First-principles data

crystal  system  functional  remark  result
the reaction SiIN(CH3)2* → N(CH3)2* + SiI* on Si-terminated Mo5Si3(110)  -  rev-vdW-DF2  -  N-Si distance in the transition state (breaking bond) 2.50 Å; magnitude of the transition state's imaginary frequency (rigid slab) 133 cm-1; net Bader charge on the adsorbate in the transition state -0.58 e; zero-point correction to the forward barrier -0.01 eV
reaction SiN(CH3)2* → N(CH3)2* + Si* on Ru/Si-terminated CsCl-type RuSi(110) precovered with 14.4 Si per nm²  supercell area of 0.97 nm²  rev-vdW-DF2  the surface itself rearranges  N-Si distance in the transition state (breaking bond) 2.39 Å; magnitude of the transition state's imaginary frequency (rigid slab) 125 cm-1; net Bader charge on the adsorbate in the transition state -0.38 e; zero-point correction to the forward barrier -0.03 eV
SiN(CH3)2 + H → HN(CH3)2 + Si, all adsorbed, on Si-terminated HfSi(210) (axes b < c < a)  -  rev-vdW-DF2  -  N-Si distance in the transition state (breaking bond) 2.06 Å; N-H distance in the transition state (forming bond) 1.34 Å; magnitude of the transition state's imaginary frequency (rigid slab) 1109 cm-1; net Bader charge on the adsorbate in the transition state -0.31 e; zero-point correction to the forward barrier -0.03 eV
reaction SiH3N(CH3)2* → N(CH3)2* + SiH3* on Si-terminated PtSi(011) (axes b < a < c) precovered with 3.8 PF3 per nm²  supercell area of 1.58 nm²  rev-vdW-DF2  the barrier may be far too high, as the path may not begin at the reactant's lowest pose; counts from the reactant's rearranged layer; the top may be too high, as its layer is in a higher form than the reactant's  N-Si distance in the transition state (breaking bond) 2.05 Å; magnitude of the transition state's imaginary frequency (rigid slab) 245 cm-1; net Bader charge on the adsorbate in the transition state -0.19 e; zero-point correction to the forward barrier -0.04 eV